Formula, Symmetry, System, Method, Remark, Result
ordered Hf0.5Zr0.5O2, "Pc, no. 7", "F substitutional on O neighboring an Al substitutional on Hf, polar orthorhombic phase, Hf and Zr in alternate (001) planes, charge -1, spin 1/2, on the O site with 2 Hf and 1 Zr at a mean 2.11 Å, about C1 symmetry, nucleus: O with 2 Zr at 2.13 to 2.18 Å and 2 Hf at 2.13 to 2.29 Å, 2.18 Å from the atom with the most spin", PBEsol on HSE06 geometries, -, "¹⁷O isotropic hyperfine coupling constant -5.71 MHz; axial component of the ¹⁷O hyperfine tensor, (A∥ − A_iso)/2 -4.70 MHz; e²qQ/h for ¹⁷O 0.97 MHz; net spin within the atom's Voronoi cell 0.064 electrons"
initially clean Ru(0001) with 1.3 Cl atoms added per nm², -, "recoil ejection of RuCl from the surface, kick along the outward normal to the group fragment of 1 Ru and 1 Cl as a whole with ligands that it shared with its neighbours, which has 9 Ru-Ru and 2 Cl-Ru bonds to the surface and whose Ru lies 1.95 Å below the highest atom, 0.76 nm² cell at 0 K, one trajectory after a recoil of 8.844 eV", r2SCAN molecular dynamics, -, ΔE_pot at 15.64 fs 1.22 eV; ΔE_pot at 32.31 fs 2.56 eV; ΔE_pot at 50.37 fs 3.76 eV; ΔE_pot at 71.49 fs 5.16 eV; ΔE_pot at 94.24 fs 6.07 eV; ΔE_pot at 124.44 fs 7.08 eV
"near-interface Si vacancy, SiO2 on the polar faces of 4H SiC, model no. 3", -, "z = 5.8 Å on the 4H-SiC side of interface 1 (Si-face (0001) 4H-SiC against SiO2), bonded to 4 C atoms", HISS, one site in one model; the defect moves or rebonds away from this site; the same calculation in HSE06 missed its lab check, (0/-1) charge transition level above the VBM of 4H-SiC 2.31 eV
the reaction Rh(EtCp)(cod)* → Rh(cod)* + (EtCp)* on Rh(111) precovered with 1.3 (EtCp) per nm², -, "1.57 nm² cell, cod: 1,5-cyclooctadiene", optB88-vdW//rev-vdW-DF2, "the same calculation in rev-vdW-DF2 missed its lab check on clean surfaces' barriers; the path may rise further; any barrier to entering the layer is left out; only an estimate, as no saddle converged", ETS − E(gas-phase reactant) -0.49 eV
Si, -, "W at a substitutional site, charge -1, spin 1/2, about D2d symmetry, nucleus: Si with 4 Si at 2.35 to 2.36 Å, 7.71 Å from the atom with the most spin, mean of 4 alike", DD-PBE0 on HSE06 geometries, the isotropic part lacks core polarization, isotropic HFCC of ²⁹Si -3.09 MHz; ²⁹Si dipolar hyperfine coupling T (A∥ = a_iso + 2T) -0.18 MHz
sapphire (Al2O3), -, "H interstitial defect neighboring a Ga substitutional on Al, net spin moment: 1 μB for charge 0, 0 μB for charge -1", DD-r2SCAN, one charge is never the lowest (negative U), offset ΔQ of the potential energy curve minima for charge states 0 and -1 3.06 amu^½ Å; maximum displacement of any atom between the q = 0 and q = -1 geometries 0.29 angstrom
elementary step AlF2I* → AlFI* + F* on the NiAl(100) surface, -, -, non-spin-polarized r2SCAN+rVV10//rev-vdW-DF2 in VASP, the same calculation in rev-vdW-DF2 missed its lab check; these minima needn't be the lowest, ΔE‡_fwd relative to the local minimum adjoining the TS on the reactant side 0.609 eV; reverse activation energy relative to the adjacent product-side local minimum 0.022 eV
OsSi, Pm-3m, "free-standing 0.73 nm thick (100) film, 5 atomic layers, both faces Si-terminated, 300 K, current along [011]", RPBE on rescaled r2SCAN geometries, not checked against measurements; a lower magnetic state may have been missed; functionals differ widely on its moments, width-normalised Sharvin conductance GSh/W 9.05 G₀/nm; specific ballistic conductance Gb/A 0.944 ×10¹⁵ S/m²; area-normalized ballistic conductance relative to bulk 1.97; CRTA conductivity divided by the bulk value at identical τ 0.700
cubic diamond (C), -, "Mg–vacancy pair, charge -2, spin 1, about D3d symmetry, nucleus: C with 4 C at 1.50 to 1.55 Å, 1.5 Å from the atom with the most spin, mean of 6 alike", PBEsol on HSE06 geometries, -, isotropic ¹³C hyperfine coupling constant -3.79 MHz; axial component b of the carbon-13 hyperfine tensor (A∥ = a + 2b) 0.41 MHz; net spin within the atom's Voronoi cell 0.001 electrons
GeO2 on Ge(001), -, Ge atom (bonded to 4 Ge at 2.45 to 2.46 Å; 8.4 Å into the Ge from the interface) in a stack, r2SCAN ΔSCF on HSE06 geometries, atoms' shifts narrowly missed their lab check; one small model of the interface, germanium 2p binding energy minus its average over the interior of the Ge layer 0.00 eV
β-Si3N4, "P63/m, no. 176", "Ti substitutional on Si neighboring antisite Si on the N sublattice, charge +3, spin 1, on the N site with 3 Si at a mean 1.74 Å, about Cs symmetry, nucleus: Si with 3 N at 1.70 to 1.75 Å, 2.71 Å from the atom with the most spin, mean of 2 alike", PBEsol on HSE06 geometries, the isotropic part lacks core polarization, isotropic HFCC of ²⁹Si -27.2 MHz; ²⁹Si dipolar hyperfine coupling T (A∥ = a_iso + 2T) -3.46 MHz
GeS2 glass, -, "reaction S-S + HBr → S-Br + H-S of one molecule with one S-S bond, at one 2.06 Å bond picked for a low product, with the attacked S bonded to 1 S and 1 Ge, and the leaving S to 1 S and 1 Ge at an angle of 114° to the bond", r2SCAN on r2SCAN+rVV10 geometries, not checked against measurements; a learned potential made the glass, relative energy ΔE of the reactant complex (free gas + empty glass = 0) -0.23 eV
gas-phase dissociative electron attachment e⁻ + LaPhCl2 → LaPhCl + Cl⁻, -, -, PBE0-D3(BJ)//ωB97X-D3(BJ), not checked against measurements, thermodynamic threshold energy at 0 K 1.76 eV
beta-Ga2O3, C2/m, "Ti on Ga's site, charge 0, spin 1/2, on the Ga site with 6 O at a mean 2.00 Å, about Cs symmetry, nucleus: Ga with 4 O at 1.82 to 1.86 Å, 3.32 Å from the atom with the most spin, mean of 2 alike", PBEsol on HSE06 geometries, -, CQ(⁶⁹Ga) 14.1 MHz; net spin within the atom's Voronoi cell 0.002 electrons
rutile SnO2, "P42/mnm, no. 136", "Cd substitutional on Sn, charge 0, spin 1, about D2h symmetry, nucleus: Sn with 6 O at 2.06 Å, 3.72 Å from the atom with the most spin, mean of 4 alike", r2SCAN on HSE06 geometries, the isotropic part lacks core polarization, a_iso(¹¹⁹Sn) 11.6 MHz; A_dip(¹¹⁹Sn) (A∥ = A_iso + 2A_dip) -0.26 MHz
Mo3Si, "Pm-3n, no. 223", "solute Ta atoms, chemical-potential range limited by precipitation of the pure elements or by vacancies forming spontaneously, without other compounds as competing phases", DFT-r2SCAN, this method missed its lab check; this route is in doubt, "equilibrium Ea for Mo-vacancy-assisted diffusion from the ground-state site, Mo-rich 5.53 eV; Q (V_Mo mechanism, equilibrium, Si-rich, from the most stable site) 5.09 eV"
ZnO, -, "Pd substitutional on Zn, charge +1, spin 3/2, about C3v symmetry, nucleus: Pd with 4 O at 2.03 to 2.06 Å, part of the defect and with the most spin", PBEsol on HSE06 geometries, "transition-metal guests' couplings missed their lab check; the orbital term is left out, and may be large", anisotropic hyperfine parameter b for ¹⁰⁵Pd (A∥ = a + 2b) 1.36 MHz
pre-abstraction complex for IrCl(CO)3 + CH3 → Ir(CO)3 + CH3Cl (gas phase), -, S = 1/2, r2SCAN-D4//ωB97X-D3(BJ), not checked against measurements; strong spin-orbit coupling is left out, enthalpy at 298 K with respect to the infinitely separated reactants -80.5 kJ/mol
AlN, -, "Zn substitutional on Al neighboring an Y substitutional on Al, charge +1, spin 1, about C1 symmetry, nucleus: Al with 4 N at 1.87 to 1.91 Å, 4.61 Å from the atom with the most spin", DD-PBE0 on HSE06 geometries, the isotropic part lacks core polarization, isotropic hyperfine parameter a for ²⁷Al -12.2 MHz; axial part b of the aluminum-27 hyperfine interaction (A∥ = A_iso + 2b) 0.55 MHz
orthorhombic Hf0.5Zr0.5O2 between TiN(111) electrodes with 5.6 more O per nm², -, "Ti atom (bonded to 3 N at 2.01 to 2.09 Å, 2 O at 2.11 to 2.36 Å and 1 F at 2.56 Å; bonded to the added F; in the electrode's outer plane that the polarization points towards) at interstitial F (2.4 Å into the orthorhombic Hf0.5Zr0.5O2 from the electrode's outer plane that the polarization points towards) in a stack", PBEsol ΔSCF on r2SCAN geometries, atoms' shifts narrowly missed their lab check; one small model of the interface; the oxide has a head-to-head domain wall, "Ti 2p core-level shift (CLS) referenced to the same atom in the defect-free cell -0.07 eV; Ti 2p core-level shift in the initial-state approximation, with respect to the same atom in the absence of the defect -0.08 eV; final-state component of the Ti 2p CLS vs. the same atom in the defect-free cell 0.01 eV"
Mo(110) (clean surface), -, "ordered monolayer of the alcohol C10H5F17O (R-OH → RO* + ½ H2, R = 1H,1H,2H,2H-perfluorodecyl), 2.86 molecules/nm², 1 per cell", optB88-vdW on rev-vdW-DF2 geometries, not checked against measurements; noisy by about 0.05 eV, substrate workfunction (WF) before SAM deposition 4.84 eV
the reaction SiH2I2* → SiHI2* + H* on Si-terminated NbSi2(10-12) precovered with 13.7 Si per nm², -, 1.53 nm² cell, harmonic transition-state theory on r2SCAN+rVV10//rev-vdW-DF2, the same calculation in rev-vdW-DF2 missed its lab check on clean surfaces' barriers; the layer has a lower arrangement that the search missed, "lg(k_fwd/s⁻¹) at 200 °C 7.2; lg(k_fwd/s⁻¹) at 300 °C 8.1; lg(k_fwd/s⁻¹) at 400 °C 8.7; log10(k_rev/s⁻¹) at 300 °C, per site at unit coverages -1.2; log10 of the reaction probability per gas-surface collision at 300 °C -3.6"
"O-covered Ag(111) at a coverage of 1.2 O atoms/nm², starting from the clean surface", -, "reaction O(g) → O(surface), simulation cell with a 0.86 nm² cross-section parallel to the surface", rev-vdW-DF2//r2SCAN+rVV10, r2SCAN+rVV10 missed its lab check, "coverage-averaged reaction energy, 0 → this coverage -3.59 eV"
a-HfO2 on a-InGaZnO4, -, "added O atom (bonded to 1 Zn at 2.00 Å, 1 Hf at 2.07 Å and 1 In at 2.13 Å; 1.1 Å into the amorphous InGaZnO4 from the interface) at interstitial O (charge -2; 1.1 Å into the amorphous InGaZnO4 from the interface) in a stack", r2SCAN ΔSCF on HSE06 geometries, atoms' shifts narrowly missed their lab check; one small model of the interface; includes a wider rearrangement of the stack; atoms move off their sites, O 1s XPS peak shift toward higher binding energy from the average position inside the amorphous InGaZnO4 before the defect is introduced -1.53 eV
Zn at the Σ3 (112)[1-10] symmetric tilt grain boundary of bcc W, -, 0.74 nm² per solute atom, DFT-PBEsol, only its sign in r2SCAN was checked against measurements, "Rice-Wang embrittlement energy per solute atom, signed negative for embrittlers and positive for cohesion enhancers, solute at its lowest-energy site on either fracture surface -1.47 eV"
low-density a-InGaZnO4 model with ρ = 4.75 g·cm⁻³, -, "In atom (neighbours O at 2.10, 2.12, 2.13, 2.16 and 2.18 Å; nearest metal In at 2.91 Å; 6.88 Å from the defect) at interstitial H (charge 0; as a hydroxyl; nearest metals Ga at 2.4 Å, Zn at 2.6 Å, In at 2.7 Å, Ga at 3.2 Å and Zn at 3.2 Å)", LAK on r2SCAN geometries, not checked against measurements; a learned potential made the glass; it may ionize in a larger cell; the isotropic part lacks core polarization, A_iso(¹¹⁵In) 88.0 MHz; smallest-magnitude eigenvalue of the In-115 hyperfine matrix 87.0 MHz; intermediate-magnitude principal value of the ¹¹⁵In hyperfine tensor 87.0 MHz; strongest principal hyperfine coupling to the indium-115 nucleus 89.0 MHz
4H-SiC, "P63mc, no. 186", "vacancy on the Si sublattice neighboring an As substitutional on Si, one Si(h) and one Si(k) site, total magnetic moment 3 μB in charge state 0 and 2 μB in charge state -1, metastable configuration for charge -1", r2SCAN + one-dimensional multiphonon theory with HSE06 coupling, "the same atoms are lower as another defect; the spin is unsure; other routes probably dominate; such values missed their lab check badly, and real capture can be far faster", "hole-capture cross section of the -1 charge state at room temperature, direct multiphonon process 1.1e-20 cm²"
parallel-aligned GaSe homobilayer with AbbA-BccB stacking order, -, "P⊥ = 4 GPa, sites bottom → top, anions uppercase", rev-vdW-DF2, not checked against measurements, electrostatic potential difference (vacuum above minus vacuum below) -50.8 mV; interlayer shear frequency ωS in the rigid-layer model 24.4 cm⁻¹; ω_LBM (rigid layers) 44.6 cm⁻¹; electrostatic potential offset Δφ of the upper layer relative to the lower (averaged over atomic positions) -53.0 mV
hydrogenated amorphous silicon carbon nitride (SiCN:H) with 21 at.% H (model composition Si46N32C26H28), -, "one Ne atom, at one cell's bottleneck, in a ring of 10 Si, 7 C and 3 N atoms, centred 1.83 Å from the nearest atom of the undisturbed glass, closest contact Ne to H 1.97 Å", rev-vdW-DF2 on r2SCAN+rVV10 geometries, not checked against measurements; the glass is a bond-switching model, energy barrier for permeation from the gas phase to the highest saddle point on the most favourable path through the glass 0.35 eV; Ea for diffusion (highest transition state on the easiest route through the glass vs. the most stable site) 0.45 eV
Au_ad on free-standing ML TiS3, -, -, DFT-HSE06, depends on the cell's size; not checked against measurements, binding energy of the free neutral atom to the sheet (positive if bound) 0.94 eV
Al(N(CH3)2)F2* on Al-terminated Ni2Al3(10-11), -, -, rev-vdW-DF2, this method missed its lab check on binding energies, harmonic free energy of adsorption at 10 Pa and 200 °C -1.47 eV; harmonic free energy of adsorption at 10 Pa and 300 °C -1.18 eV; harmonic free energy of adsorption at 10 Pa and 400 °C -0.90 eV
a-SiO2 with 4.1 OH/nm², -, "etch step (*O)2Si(OH)2 + HF(g) + NH3(g) → (*O)2SiF(OH) + H2O(g) + NH3(g) (HF replacing OH, with NH3 as the proton's relay), one Si at the site coordinated before the step to O at 1.60, 1.63, 1.64 and 1.64 Å, 1.45 nm² simulation cell", ωB97M-V//r2SCAN+rVV10 with a CCSD(T) cluster correction, "not checked against measurements; one patch of a glass that a learned potential made; one site of one small amorphous model; the surface is metastable, as it has a lower form", "reaction energy at infinite separation of both reactants and products -0.24 eV; energy of reaction from the isolated reactants to the adsorbed products, without desorption -1.08 eV; E_des,total (both gaseous products) 0.84 eV"